* TiCl4 adsorbed on bare tetragonal W2N(001), of the β-Mo2N type, coverage 0.68 per nm², intact: r²SCAN+rVV10 (remark: the surface is metastable, as it has a lower form) shortest bond from adsorbate Ti to surface W 2.81 angstrom, shortest bond from adsorbate Cl to surface W 2.46 angstrom, largest Ti-Cl bond length change upon adsorption 0.251 angstrom
* TiCl4 adsorbed at the bare WC(0001) surface terminated by W atoms, coverage 1.14 per nm², intact: rev-vdW-DF2 (remark: at best metastable, as a reacted form is lower in r2SCAN+rVV10) shortest bond from adsorbate Ti to surface W 2.41 angstrom